Simulation summary

* amorphous HfO2 surface at a coverage of 6.7 OH per nm², Cl atom (in Cl5W; bonded to W, and to Hf of the surface) of reacted WCl6 (split into Cl5W (on Hf and O) and Cl (on Hf)), coverage = 0.84/nm2: HSE06 ΔSCF on r²SCAN+rVV10 geometries (remark: not checked against measurements; one small patch, and a learned potential made the glass; other products may be lower) Cl 2p3/2 BE shift (reference: Cl attached to W in WCl6 vapor) -1.80 eV
* interstitial H in amorphous Sn-Zn oxide (Sn:Zn = 1:1), 155-atom sample no. 2, Fermi level at the conduction band minimum, against ½H2: HSE06 hybrid DFT (remark: a learned potential made the glass; not checked against measurements; includes a lasting rearrangement of the glass) energy of formation at the most favourable site as a hydroxyl group with two neighbouring trapped electrons (charge -1) -0.18 eV
* Mn at the coincidence interface of Rh(111) with N-terminated WC-type TaN(0001), most stable site, one solute atom per 1.00 nm², matched at 16:13 surface cells, rotated by 13.9°, TaN strained by 1.5% and 1.5%: r2SCAN meta-GGA (remark: an idealized interface, with no sites tried inside the TaN) distance between the manganese solute and its closest nitrogen neighbor 2.12 angstrom, distance between the manganese solute and its closest rhodium neighbor 2.62 angstrom, Bader charge on the Mn solute atom 1.07 e, atomic magnetic moment of the Mn solute, Hirshfeld partitioning 3.86 μB, Voronoi polyhedral volume of the Mn solute atom 12.9 Å^3
* gas-phase reaction Ti(CF3)(OMe)3 → Ti(OMe)3 + CF3: a collision-limit estimate on PBE0-D3(BJ) (remark: not checked against measurements) log10 of an upper bound on the high-pressure rate constant in s⁻¹ at 200 °C -6.5, log10 of an upper bound on the high-pressure rate constant in s⁻¹ at 300 °C -1.9, log10 of an upper bound on the high-pressure rate constant in s⁻¹ at 400 °C 1.4
* one Nb atom on free-standing monolayer h-BN with a 21.8° tilt boundary of pentagons and heptagons, with N-N bonds: rev-vdW-DF2 on r²SCAN+rVV10 geometries (remark: not checked against measurements; a trap on the path costs more to leave; from below, a trap on the path costs more to leave; the highest hop lies on one face, not in the crossing) activation energy for passing through the sheet from above, starting from the landing site 0.90 eV, energy barrier for penetration through the sheet from below, measured from the landing site 0.91 eV
* loss of one H atom from adsorbed BH3 to the Rh(111) surface, leaving BH2* and H*, at a fluorine precoverage of 11.9 atoms per nm², slab cell with a surface area of 1.01 nm²: rev-vdW-DF2 B-H bond length in the transition state (breaking bond) 2.15 angstrom, magnitude of the imaginary vibrational wavenumber at the saddle point, slab kept rigid 367 cm⁻¹, net Bader charge of the adsorbate at the transition state 0.37 e, ZPE difference between transition state and initial state -0.08 eV
* wurtzite aluminum nitride (space group #186), complex formed by substitutional scandium on the aluminum site and substitutional carbon on the nitrogen site, charge +3, C1 symmetry, local vibrational mode: the only one, mainly a stretch of N-C: PBEsol at r²SCAN's lattice ν_harm 1158 cm⁻¹
* C (carbon) (space group #227), aluminum–vacancy pair, charge 0, spin 1/2, about Cs symmetry, nucleus: C with 4 C at 1.53 to 1.54 Å, 2.45 Å from the atom with the most spin, mean of 4 alike: HSE06 hybrid DFT ¹³C Fermi contact term a 13.6 MHz, ¹³C anisotropic hyperfine parameter b (A∥ = a + 2b) 3.30 MHz, spin density integrated over the atom's Voronoi cell 0.023 electrons, s contribution to the site's PAW-sphere spin magnetisation 0.002 electrons, net p-electron spin within the atom's projector augmented-wave sphere 0.017 electrons
* a bilayer of PtSSe (S-Pt-Se from the bottom) sliding from AbC AbC to AbC BcA stacking, sites lettered from the bottom, anions in capitals: rev-vdW-DF2 (remark: not checked against measurements; sensitive to the choice of valence shells) Eb (AbC AbC) 23.59 meV/Å², sliding energy barrier from AbC AbC stacking 59.95 meV per unit cell, energy barrier per unit area for interlayer sliding away from AbC AbC stacking 5.259 meV/Å², interlayer sliding barrier out of the AbC BcA stacking 7.78 meV per unit cell, maximum lateral shear stress between the layers, starting from AbC AbC stacking 1211 MPa
* the aqueous cleavage of the Si-Si bond of Si(SiH3)2(OH)-SiH3 (a cluster model of silicon) by NH3, 3 further explicit waters, etchant at 1 mol/L, associative path: DLPNO-CCSD(T)/CBS//B3LYP-D4 plus ωB97M-V/SMD solvation (remark: this method missed its lab check; the change with temperature is unreliable; rough, as its top isn't a saddle) log10 of the reaction rate per bond in 1/s from the Eyring equation at 80 °C with 1 M etchant -8.1
* clean Ru(0001) surface, surface Ru atom (bonded to H and 9 Ru, and to C and Si of the adsorbate; 0.1 Å above the adsorbate-free surface's top heavy atom; one of 2 alike) beside the adsorbed product of the step SiMe3(NMe2) → SiMe3* + NMe2*, coverage = 0.99/nm2: r²SCAN+rVV10 (remark: the product may have lower forms) Ru-H bond distance 2.05 angstrom, length of the shortest ruthenium–ruthenium bond 2.63 angstrom, length of the longest ruthenium–ruthenium bond 2.75 angstrom, bond length between surface Ru and adsorbate C 2.51 angstrom, bond length between surface Ru and adsorbate Si 2.66 angstrom
* 2H-tungsten disulfide, complex formed by hydrogen in an interstitial position and substitutional molybdenum on the tungsten site, 2H phase, experimental lattice parameters, +1 charge state, Cs symmetry: GGA-PBEsol mean separation of the defect's hydrogen atom from 3 neighbouring tungsten atoms 1.852 angstrom